According to HSE06, a two-dimensional (2D) nanosheet of In2TeSe (remark: doubtful) has a valence band maximum below the vacuum level of 5.78 eV.
At the GGA-PBEsol level, Zr2PtNiGe2 in P-4m2, #115 shows an E_form of -0.93 eV per atom.
At the GGA-PBEsol level, NbZrTi2O8 in Pmm2, #25 shows a cell volume per atom of 10.2 Å³/atom.
At the GFN1-xTB (tight binding) level, wurtzite GaP shows a frequency of the lowest Γ-point optical mode (negative values denote imaginary frequencies) of 71.84 cm^-1.